{"compound": "zinc-blende CdS", "space_group": "F-43m, No. 216", "system": "sheared by +2.25% between the [001] and [110] axes", "method": "PBEsol", "remark": "doubtful", "⟨ε∞⟩": 6.437, "mean long-wavelength refractive index": 2.537, "experiment": "unstrained CdS (hawleyite, F-43m): refractive index = 2.5 (at 589 nm); unstrained CdS (zincblende, F-43m): electronic permittivity = 5.27"}
{"compound": "AlY2N3", "space_group": "Immm, No. 71", "method": "PBEsol", "remark": "doubtful", "⟨ε∞⟩": 9.322, "mean long-wavelength refractive index": 3.053}